Calculated properties

| crystal | space group | functional | result |
|---|---|---|---|
| LiB₆C | Amm2 | r²SCAN | electronic permittivity 7.22; lowest optical vibration at Γ 121 cm⁻¹; highest vibration at Γ, with the longitudinal shift 1580 cm⁻¹ |
| K2TeS2 | Imm2 | r²SCAN | electronic permittivity 5.06 |
| AlSCNCl₂ | Pm | r²SCAN | electronic permittivity 3.11 |
| In2GaAlP4 | I-42m | r²SCAN | electronic permittivity 8.94; lowest optical vibration at Γ 89 cm⁻¹; highest vibration at Γ, with the longitudinal shift 427 cm⁻¹ |
| BiAcBr₆ | P-6 | r²SCAN | electronic permittivity 5.21 |
| KGeIO6 | P312 | r²SCAN | electronic permittivity 2.90; lowest optical vibration at Γ 108 cm⁻¹; highest vibration at Γ, with the longitudinal shift 748 cm⁻¹; mean frequency of the polar vibrations 199 cm⁻¹ |
| HgLiB₃O₆ | P2₁ | HSE | electronic permittivity 2.64; lowest optical vibration at Γ 22 cm⁻¹; highest vibration at Γ, with the longitudinal shift 1591 cm⁻¹ |
| Na2ZnCl4 | I-42m | r²SCAN | electronic permittivity 2.51; lowest optical vibration 64 cm⁻¹; highest vibration at Γ, with the longitudinal shift 308 cm⁻¹; frequency of Na in step with its own copies 141 cm⁻¹ |
| Tl3Ag2SbTe4 | C2/m | r²SCAN | electronic permittivity 18.53 |
| CuLuCs₂Br₆ | Fm-3m | r²SCAN | electronic permittivity 3.66; lowest optical vibration 27 cm⁻¹; highest vibration at Γ, with the longitudinal shift 184 cm⁻¹; frequency of Cu with the other atoms held 49 cm⁻¹ |
| BeZn₃Te₄ | I-42m | r²SCAN | electronic permittivity 7.61 |
| Ti₂NdLiO₆ | R3 | r²SCAN | electronic permittivity 5.44; lowest optical vibration at Γ 102 cm⁻¹; highest vibration at Γ, with the longitudinal shift 831 cm⁻¹; mean frequency of the polar vibrations 154 cm⁻¹ |
| BaS2 | C2/c | HSE | electronic permittivity 4.35; lowest optical vibration at Γ 66 cm⁻¹; highest vibration at Γ, with the longitudinal shift 491 cm⁻¹ |
| AuHS | C2/m | r²SCAN | electronic permittivity 5.45 |
| Sc₂C₃N₆ | R-3c | r²SCAN | electronic permittivity 4.32; lowest optical vibration at Γ 74 cm⁻¹; highest vibration at Γ, with the longitudinal shift 2279 cm⁻¹; lowest polar vibration 209 cm⁻¹; static birefringence 1.52 |
| ZrSrN₂ | P6₃/mmc | r²SCAN | electronic permittivity 8.72 |
| OsRuGe₂Si | Pbcn | r²SCAN | electronic permittivity 20.31 |
| Hf₃Cl₁₀ | P-1 | GGA-PBEsol | electronic permittivity 3.85; lowest optical vibration at Γ 21 cm⁻¹; highest vibration at Γ, with the longitudinal shift 366 cm⁻¹; largest principal Born charge of Hf 7.20 e; largest principal refractive index 2.53 |
| MgLi₂GeO₄ | C2/m | GGA-PBEsol | electronic permittivity 3.62; lowest optical vibration at Γ 111 cm⁻¹; highest vibration at Γ, with the longitudinal shift 750 cm⁻¹; static birefringence 2.68; lowest polar vibration 148 cm⁻¹ |
| GeOsS | Pmn2₁ | r²SCAN | electronic permittivity 16.65; lowest optical vibration at Γ 111 cm⁻¹; highest vibration at Γ, with the longitudinal shift 451 cm⁻¹ |
| thiogallate-type Al₂CdS₄ | - | r²SCAN | electronic permittivity 4.65; lowest optical vibration at Γ 91 cm⁻¹; highest vibration at Γ, with the longitudinal shift 501 cm⁻¹ |
| Nb₂Mg₄O₉ | P-3c1 | r²SCAN | electronic permittivity 3.80; lowest optical vibration at Γ 87 cm⁻¹; highest vibration at Γ, with the longitudinal shift 809 cm⁻¹ |
| ScNaF₄ | P4/nbm | GGA-PBEsol | electronic permittivity 2.37; lowest optical vibration at Γ -57 cm⁻¹; highest vibration at Γ, with the longitudinal shift 608 cm⁻¹ |
| Ba2HfTe2Se2 | Pnma | r²SCAN | electronic permittivity 5.91 |